Simulation summary

H_i in a-In-Zn-O (In:Zn = 1:5), independent structural model 1 with 150 atoms
functional: DD-PBE0 + transition-state theory with r2SCAN prefactors
remark: a learned potential made the glass; the activation energy is too high, to judge by measurements
log10 D (cm²/s) at 100 °C, q = +1: -18.0
log10 D (cm²/s) at 200 °C, q = +1: -14.3
log10 D (cm²/s) at 300 °C, q = +1: -12.0
log10 D (cm²/s) at 400 °C, q = +1: -10.3

hydrogen interstitial (H_i) in a-In-Ga-Zn-O with In:Ga:Zn = 1:3:2, independent structural model 6 with 168 atoms
functional: HISS + transition-state theory with r2SCAN prefactors
remark: a learned potential made the glass; the activation energy is too high, to judge by measurements
log10 of the defect diffusion coefficient in cm²/s at 100 °C, with the Fermi level at the CBM and trapping at charge -1: -17.6
log10 of the defect diffusion coefficient in cm²/s at 200 °C, with the Fermi level at the CBM and trapping at charge -1: -14.1
log10 of the defect diffusion coefficient in cm²/s at 300 °C, with the Fermi level at the CBM and trapping at charge -1: -11.8
log10 of the defect diffusion coefficient in cm²/s at 400 °C, with the Fermi level at the CBM and trapping at charge -1: -10.3

V_O defect in amorphous In-Ga-Zn oxide, In/Ga/Zn = 5/1/6, independent structural model 4 with 162 atoms
functional: HSE06 + transition-state theory with r2SCAN prefactors
remark: a learned potential made the glass; not checked against measurements
log10 D (cm²/s) at 100 °C, q = +2: -18.7
log10 D (cm²/s) at 200 °C, q = +2: -15.0
log10 D (cm²/s) at 300 °C, q = +2: -12.6
log10 D (cm²/s) at 400 °C, q = +2: -10.9

an O vacancy in amorphous In-Ga-Zn oxide (In:Ga:Zn = 1:2:1), 171-atom sample no. 8
functional: DD-PBE0 + transition-state theory with r2SCAN prefactors
remark: a learned potential made the glass; not checked against measurements; corrected for the glass's own relaxation
log10 D (cm²/s) at 100 °C, q = +2: -19.4
log10 D (cm²/s) at 200 °C, q = +2: -15.6
log10 D (cm²/s) at 300 °C, q = +2: -13.2
log10 D (cm²/s) at 400 °C, q = +2: -11.5

V_O defect in amorphous In-Ga-Zn oxide, In/Ga/Zn = 3/2/1, independent structural model 4 with 174 atoms
functional: DD-PBE0 + transition-state theory with r2SCAN prefactors
remark: a learned potential made the glass; not checked against measurements; corrected for the glass's own relaxation; a lower path may be missing
log10 D (cm²/s) at 100 °C, q = +2: -22.7
log10 D (cm²/s) at 200 °C, q = +2: -18.2
log10 D (cm²/s) at 300 °C, q = +2: -15.2
log10 D (cm²/s) at 400 °C, q = +2: -13.1

interstitial hydrogen in low-density amorphous InGaZnO$_4$ (5.53 g/cm³), sample-averaged value
functional: HSE06 (relaxed in HSE06) + transition-state theory with r2SCAN prefactors
remark: a learned potential made the glass; the activation energy is too high, to judge by measurements
log10 D (cm²/s) at 100 °C, q = +1: -19.1
log10 D (cm²/s) at 200 °C, q = +1: -15.4
log10 D (cm²/s) at 300 °C, q = +1: -13.0
log10 D (cm²/s) at 400 °C, q = +1: -11.3

interstitial H in amorphous Ga-Zn oxide (Ga:Zn = 1:2), 156-atom sample no. 7
functional: r2SCAN + transition-state theory
remark: a learned potential made the glass; the activation energy is too high, to judge by measurements
log10 D (cm²/s) at 100 °C, q = +1: -19.7
log10 D (cm²/s) at 200 °C, q = +1: -15.7
log10 D (cm²/s) at 300 °C, q = +1: -13.2
log10 D (cm²/s) at 400 °C, q = +1: -11.4

O-vacancy defect in an a-In-Ga-O film composition of In:Ga = 1:1 (atomic), independent structural model 6 with 180 atoms
functional: HSE06 (relaxed in HSE06) + transition-state theory with r2SCAN prefactors
remark: a learned potential made the glass; not checked against measurements
log10 D (cm²/s) at 100 °C, q = +2: -19.6
log10 D (cm²/s) at 200 °C, q = +2: -15.5
log10 D (cm²/s) at 300 °C, q = +2: -12.9
log10 D (cm²/s) at 400 °C, q = +2: -11.0